Simulation summary

PBE0-D3(BJ) on r2SCAN+rVV10 geometries predicts that the reaction Sr-O + NH3 → Sr-NH2 + H-O of one molecule with one Sr-O bond in amorphous SrTiO3 (at one 2.5 Å bond picked as typical, with the attacked Sr bonded to 8 O, and the leaving O to 1 Ti and 4 Sr at angles of 87°, 95°, 104° and 105° to the bond) (remark: a learned potential made the glass; the attacked bond doesn't fully break) has a theoretical Γ-point band gap of the cell at the transition state of 5.43 eV and a theoretical E$_g$(Γ) of the product cell of 5.24 eV.